First-principles data

With HSE06 ΔSCF on r²SCAN+rVV10 geometries, we obtain for a surface Hf atom (bonded to 7 O, and to F of the adsorbate; 1.5 Å below the adsorbate-free surface's top heavy atom) beside reacted F2 (split into 2 × F (on Hf)) on bare monoclinic-phase HfO2 (-111) substrate (at a coverage of 0.76/nm²) (remark: its lab check passed, but had no case like this; other products may be lower; less sure for a transition metal in a compound) a core-level Hf 4f7/2 binding-energy shift (relative to the substrate's own line) of -0.38 eV.
With HSE06 ΔSCF on r²SCAN+rVV10 geometries, we obtain for a Hf atom (in Br2Hf; bonded to 2 Br, and to 2 O of the surface) of the adsorbed product of the step O-H* + O-HfBr3* → (O)2HfBr2* + HBr (earlier: HfBr4 binds at O-H and loses Br as HBr) on a-SiO2 (4.1 OH/nm²) (at a coverage of 0.69/nm²) (remark: not checked against measurements; one small patch, and a learned potential made the glass; the surface is metastable, as it has a lower form; the product may have lower forms; less sure for a transition metal in a compound) a core-level Hf 4f7/2 binding-energy shift (relative to Hf bonded to 4 Br in gaseous HfBr4) of -0.69 eV.